DFT results

When YScAu2Ge2 [P3m1] is calculated with hybrid DFT (HSE06), the computed band gap is 0.00 eV.
When Zr5SSe9 [P3m1] is calculated with HSEsol, the computed band gap is 0.91 eV.